FeCo2Ni4Au in Pmm2 (-1% biaxial strain parallel to (100)) was studied in MACE-MPA-0 (machine-learned potential), where its energy relative to the unstrained structure equals 1.914 meV per atom and its direction-averaged in-plane stress σip (positive for tension) equals -2.614 GPa.
Within rigid-ion Morse (force field), MgZnO2 in Pmc21 (+2% uniaxial strain along [100]) is found to have a lowest q = 0 optical phonon frequency ν_opt (minus sign if imaginary) of 101.7 cm-1.
Within DFT-LDA, Cd2CuGeO4 in Cm is found to have a density of states N(E) averaged over approximately EF ± 0.2 eV of 0.314 states/eV per atom.
Within GGA-PBEsol, Sr2TiSnO6 in I4/m (-0.5% biaxial strain in the (001) plane) is found to have an a-axis lattice constant of 5.557 Å, a length of lattice vector c of 8.058 Å, a ρ of 5.843 g/cc, an average nearest-neighbor distance of 2.087 Å, a minimum first-shell distance around O of 1.946 Å and a distance from O to its farthest first-shell neighbor of 2.063 Å.